Simulation summary

Si3GeO8 in C2 by MACE-MPA-0 (machine-learned potential) → alloy formation enthalpy from the P41212 parent compounds SiO2 and GeO2 3.987 meV atom⁻¹
SiGe3O8 in C2 by GGA-PBEsol → alloy formation enthalpy from the P41212 parent compounds SiO2 and GeO2 7.594 meV atom⁻¹
SiGeO4 in C222_1 by r²SCAN (remark: doubtful: it includes the strain energy of another functional's geometry) → alloy formation enthalpy from the P41212 parent compounds SiO2 and GeO2 13.14 meV atom⁻¹